Computed values

Q: What does rev-vdW-DF2 give for the band of the Si-O stretch of O bonded to two Al and Si (one mode per cell) at the reacting site after the step O-H* + Si(nPr)Cl3 → O-Si(nPr)Cl2* + HCl on hydroxylated α-Al2O3(0001), with 15.3 bridging OH per nm² (1.4 nm² cell) (remark: not checked against measurements; the product may have lower forms)?
A: The absolute IR intensity A per cell (E-field perpendicular to the surface) is 140 km/mol.

Task: estimate the r2SCAN+rVV10 result for monoclinic (P21/c) HfO2 with Mg on 6.25% of the cation sites and compensating vacancies on 3.12% of the O sites (clamped to the polar phase's (111) plane at -2% biaxial strain, in its own lowest orientation, one quasi-random Hf30Mg2O62 cell) (remark: the monoclinic phase is strongly distorted).
Answer: average Bader charge per Mg atom 1.77 e, average Bader charge per Hf atom 2.72 e and average Bader charge per O atom -1.37 e

Task: estimate the DD-PBE0 on HSE06 geometries result for a ruthenium dopant on a titanium site (RuTi) in antiferrodistortive TiSrO3 (charge 0, spin 1, about C1 symmetry, nucleus: O with 1 Ru at 1.90 Å, 1 Ti at 2.07 Å and 3 Sr at 2.65 to 2.77 Å, 1.9 Å from the atom with the most spin) (remark: some of the distortion may be the host's own).
Answer: isotropic ¹⁷O HFCC -5.32 MHz, anisotropic part b of the ¹⁷O hyperfine interaction (A∥ = a_iso + 2b) 8.33 MHz, e²qQ/h for ¹⁷O -3.40 MHz and N↑ − N↓ in the atom's Voronoi cell 0.204 electrons

Task: estimate the harmonic transition-state theory on rev-vdW-DF2 result for the reaction Ir(hfac)(CO)2* → Ir(CF3C(O)CC(CF3)O)(CO)2* + H* on Ir(211) precovered with 5.5 H per nm² (1.82 nm² cell, hfac: hexafluoroacetylacetonate) (remark: this method missed its lab check on clean surfaces' barriers; may be too fast, as any rise to the separated fragments isn't counted).
Answer: log10 of the forward rate coefficient in s⁻¹ at 200 °C 0.5, log10 of the forward rate coefficient in s⁻¹ at 300 °C 2.7, log10 of the forward rate coefficient in s⁻¹ at 400 °C 4.3 and log10 of the reactive sticking coefficient at 300 °C, neglecting site blocking by the layer 0.0

Task: estimate the HSE06 at r2SCAN's lattice result for a hydrogen–carbon defect pair (H_i–C_N) in c-BN (defect charge 0, Cs point symmetry).
Answer: H-C bond distance at the defect site 1.073 Å

Q: What does HSE06 give for a titanium–silicon defect pair (TiHf–SiHf) in hafnon (HfSiO4) (most stable geometry for each charge state) (remark: the supercell may bias an open shell's anisotropy; not checked against measurements)?
A: The ΔEf (q = +1, EF = E_VBM) at a hydrostatic volume change ΔV/V0 = -1.5% is -371 meV, the ΔEf (q = +1, EF = E_VBM) at a hydrostatic volume change ΔV/V0 = +1.5% is 315 meV, the change in defect formation energy at -2% biaxial strain in the (001) plane for charge state +1, with the Fermi level at the VBM is -1139 meV, the change in defect formation energy at +2% biaxial strain in the (001) plane for charge state +1, with the Fermi level at the VBM is 699 meV, the formation enthalpy change of the defect in charge state +1 with uniaxial loading along [100] to -1% strain, preferred orientation, Fermi energy at the valence-band edge is -264 meV and the formation enthalpy change of the defect in charge state +1 with uniaxial loading along [100] to +1% strain, preferred orientation, Fermi energy at the valence-band edge is 185 meV.

Q: What does LDA on r2SCAN+rVV10 geometries give for a ferroelectric o-phase (Pca21) Hf0.5Zr0.5O2 (111) layer between two grounded Ru (0001) contacts (6 cation planes thick, ordered alloy, hcp Ru strained to fit the film, abrupt single-domain model, polarization counted from cubic fluorite, with Pt in place of the metal of the electrode's first plane at its top interface) (remark: not checked against measurements; such voltages were far off in lab checks, mostly with the wrong sign)?
A: The built-in bias from the top-minus-bottom electron barrier difference at zero electric displacement is 0.26 V.

Task: estimate the rev-vdW-DF2//r2SCAN+rVV10 result for Ru(0001) precovered with 1/4 ML O in hcp hollow sites (2×2) after adsorption of 15.9 Cl atoms per nm² (surface unit cell of 1.01 nm²) (remark: a rebuilt layer, which a real surface needn't reach; r2SCAN+rVV10 missed its lab check on level shifts).
Answer: work function change relative to the unmodified surface 0.93 eV